Relaxed structures from a DFT study of MoO2F2 adsorbed on Mo(110) precovered with 23.2 B per nm²

They can include metastable forms and reference structures, such as a clean host or a free molecule. Learned potentials proposed many of the starting structures, and made any amorphous part.

A slab (B26F2Mo65O2), relaxed in rev-vdW-DF2 with the first 32 atoms held:
95
Lattice="10.9074 0 0 -3.6358 10.2836 0 0 0 27.5" pbc="T T F"
Mo 0 0 6
Mo 2.727 0 6
Mo 5.454 0 6
Mo 8.181 0 6
Mo -0.909 2.571 6
Mo 1.818 2.571 6
Mo 4.545 2.571 6
Mo 7.272 2.571 6
Mo -1.818 5.142 6
Mo 0.909 5.142 6
Mo 3.636 5.142 6
Mo 6.363 5.142 6
Mo -2.727 7.713 6
Mo 0 7.713 6
Mo 2.727 7.713 6
Mo 5.454 7.713 6
Mo 0.909 1.285 8.226
Mo 3.636 1.285 8.226
Mo 6.363 1.285 8.226
Mo 9.089 1.285 8.226
Mo 0 3.856 8.226
Mo 2.727 3.856 8.226
Mo 5.454 3.856 8.226
Mo 8.181 3.856 8.226
Mo -0.909 6.427 8.226
Mo 1.818 6.427 8.226
Mo 4.545 6.427 8.226
Mo 7.272 6.427 8.226
Mo -1.818 8.998 8.226
Mo 0.909 8.998 8.226
Mo 3.636 8.998 8.226
Mo 6.363 8.998 8.226
Mo 4.56 2.583 10.312
Mo 6.352 5.126 10.31
Mo -2.711 7.734 10.311
Mo -0.924 10.263 10.312
Mo 10.88 0.02 10.534
Mo 1.748 2.6 10.466
Mo 7.29 2.558 10.525
Mo -1.764 5.095 10.473
Mo 3.577 5.185 10.468
Mo 0.068 7.665 10.496
Mo 5.404 7.771 10.468
Mo 1.881 10.249 10.471
Mo 8.182 0.016 10.591
Mo 9.985 2.563 10.59
Mo 0.895 5.131 10.564
Mo 2.732 7.727 10.561
Mo 3.62 1.27 12.27
Mo 7.286 6.446 12.267
Mo 5.327 3.958 12.451
Mo -1.695 8.913 12.489
Mo 1.002 1.182 12.836
Mo 2.767 3.688 12.763
Mo 8.04 3.928 12.841
Mo -1.026 6.447 12.814
Mo 4.721 6.447 12.777
Mo 6.493 8.943 12.846
Mo 0.854 9.103 12.811
Mo 9.085 1.295 12.941
Mo 6.24 1.408 12.87
Mo -0.037 3.832 12.885
Mo 1.954 6.344 12.91
Mo 3.656 9.047 12.872
B 6.456 5.178 14.047
B 2.702 0.11 14.073
B 4.545 2.48 14.063
B 8.073 7.699 14.069
B 0.508 7.355 14.274
B -2.66 9.6 14.338
B 4.379 0.692 14.368
B 2.881 1.865 14.381
B 6.199 3.307 14.427
B 8.066 5.926 14.386
B 6.483 6.945 14.38
B 10.507 0.288 14.539
B 7.65 2.309 14.516
B 1.404 2.846 14.521
B 1.541 4.607 14.475
B -1.437 4.861 14.527
B 3.31 5.353 14.548
B 0.22 5.655 14.54
B 3.442 7.314 14.469
B 5.057 8.012 14.522
B 2.013 8.198 14.543
B 2.215 10.01 14.52
B 7.478 0.497 14.575
B -0.221 2.095 14.578
B 9.292 3.078 14.582
B 5.226 9.797 14.582
O 4.032 4.906 15.603
Mo 5.09 3.647 16.563
F 5.751 1.941 16.937
O 6.176 4.649 17.349
F 3.574 3.2 17.563
